| compound | symmetry | system | experiment | method | remark | calculated band gap [eV] |
|---|---|---|---|---|---|---|
| Ga4 S1 Se3 | P3m1, trigonal | - | - | GW (G0W0@PBE) | - | 2.08 |
| Mg1 Pb1 Se1 Te1 | P3m1, trigonal | at a pressure of 1.5 GPa | - | GW (G0W0@PBE) | - | 1.25 |
| LaYAl2O6 | I-42m | - | - | DFT-LDA | - | 3.47 |
| Cd1 Cl4 Zn1 | C2/m, monoclinic | sheared by +1.5% between the [010] and [001] axes | - | PBE+D3(BJ) | - | 3.67 |
| L12 ScPt3 | Pm-3m | - | - | vdW-DF-C09 | - | 0.00 |
| Al1 Ni1 Zr1 | P6̄2m, hexagonal | +2% (112̄0) biaxial strain | - | GGA-PBE | - | 0.00 |
| MgSnBr6 | - | sheet | - | HSE | - | 3.13 |
| Ge1 O6 Sn1 Zn2 | R3, rhombohedral | - | - | HSE | - | 3.38 |
| rock-salt TiC | Fm-3m | at 6 GPa | - | GGA-PBEsol | - | 0.00 |
| Cd3 S2 Se1 | P3m1, trigonal | -3% (101̄0) biaxial strain | - | PBE0@PBE | - | 2.37 |
| Br2 Cl1 Tl3 | P6̄m2, hexagonal | +2.4% (0001) biaxial strain | - | GGA-PBEsol | - | 1.96 |
| zinc-blende gallium nitride | - | ε_[111] = +0.75%, uniaxial | unstrained GaN (zincblende, F-43m): band gap = 3.3 eV (0 K) | GGA-PBE | - | 1.49 |
| Ba1 Mo1 S4 | I4₁/a, tetragonal | - | - | HSE06@PBE | - | 1.89 |
| iron diselenide | P3̄m1, trigonal | - | FeSe2 (Pnnm): band gap = 0.9 eV | HSE | not the ground state | 0.00 |
| Mg1 O2 Zn1 | R3̄m, rhombohedral | ε_[0001] = +4.5%, uniaxial | Mg0.5Zn0.5O (alloy): band gap = 4.5 eV (film, metastable solid solution) | optB88-vdW | - | 2.27 |
| Cu1 F1 I2 V1 | C2/m, monoclinic | at a pressure of 1.5 GPa | - | WC | - | 0.00 |
| HfPtS4 | P2/m | -1.2% biaxial strain in the (100) plane | - | GW (G0W0@LDA) | doubtful: the step to a band edge, which was taken from another method's bands, may not hold here | 1.41 |
| Hf1 O4 Sn1 | I4₁/amd, tetragonal | - | - | r2SCAN+rVV10 | - | 3.02 |
| N2 V1 Zr1 | Pmmn, orthorhombic | - | - | GGA-PBE | - | 0.00 |
| Ir1 Re3 | I4/mmm, tetragonal | +1% (001) biaxial strain | - | GGA-PBEsol | - | 0.00 |
| CdZnAsBr | R3m | - | - | r²SCAN | - | 0.00 |
| Ge1 Pt2 Si1 Ti2 | P4̄m2, tetragonal | ε_[100] = -3.6%, uniaxial | - | GW (G0W0@PBEsol) | - | 1.05 |
| hexagonal boron nitride | - | under biaxial strain of -3% in the (0001) plane, other dimensions fixed | unstrained BN (hexagonal, P63/mmc): band gap = 6.4 eV (approximate) | DFT-LDA | - | 3.59 |
| Bi1 Ge1 Sb1 Se4 | - | nanosheet | - | GGA-PBE | - | 0.80 |